{"compound": "(10-1) NbAs₂ surface", "space_group": "C2/m", "method": "DFT (r2SCAN)", "WF [eV]": 5.1}
{"compound": "(301) PtTl₂ surface", "space_group": "I4/mcm", "method": "r2SCAN+rVV10", "WF [eV]": 3.8}
{"compound": "(11-22) Sr₂La₃Ge₃ surface", "space_group": "P6₃/mcm", "method": "DFT (r2SCAN)", "WF [eV]": 2.9}
{"compound": "(100) Mo₂P surface", "space_group": "P2₁/m", "method": "DFT (r2SCAN)", "WF [eV]": 4.6}